With transition-state theory on ωB97M-V//r2SCAN+rVV10 (no better than guessing on published processes), we obtain for the initial uptake of Mo(CO)6 with no inhibitor on Si0.5Ge0.5(100), with OH on each dimer's Si and H on its Ge, on alternate sides of the row versus amorphous SiO2 with 4.1 OH per nm² (precursor at 10 Pa) (remark: r2SCAN+rVV10 missed its lab check on sticking probabilities; first steps on ideal surfaces, not a film's selectivity; one patch of a glass that a learned potential made; the slab has a lower form; this approach missed its lab check on selectivity) a log10 of the uptake rate on hydroxylated SiGe over that on SiO2 (150 °C) of -5.4, a log10 of the uptake rate on hydroxylated SiGe over that on SiO2 (250 °C) of -4.3 and a log10 of the uptake rate on hydroxylated SiGe over that on SiO2 (350 °C) of -3.6.